DFT results

- C_O substitutional defect near the amorphous SiO₂–amorphous InGaZnO₄ interface, model 2, 4.0 Å deep in a-InGaZnO₄, measured from interface 1: DFT (r2SCAN) (remark: one site in one model; one charge is only metastable; the glass itself may hold the carrier; the same calculation in HSE06 missed its lab check) Fermi level above the amorphous InGaZnO₄ VBM at which charge states -1 and -2 have equal formation energy 1.72 eV
- O-deficient site (V_O) with added N close to the a-Al₂O₃/a-InGaZnO₄ interface, 5.1 Å deep in a-Al₂O₃, measured from interface 2: DFT (r2SCAN) (remark: one site in one model; a metastable level in HSE06; includes a wider rearrangement of the stack; the same calculation in HSE06 missed its lab check) Fermi level above the amorphous InGaZnO₄ VBM at which charge states +3 and +2 have equal formation energy 0.80 eV